Computed values

compound	symmetry	system	functional	remark	formation enthalpy [eV]
tetragonal Sr<sub>2</sub>Pt<sub>4</sub>Ga<sub>3</sub>Sb	P-4m2	neutral antimony-on-gallium antisite defect (Sb<sub>Ga</sub>) (4-fold site), vs. pure elements, 30 atoms/cell	hybrid DFT (HSE06)	doubtful: it includes the strain energy of another functional's geometry	0.56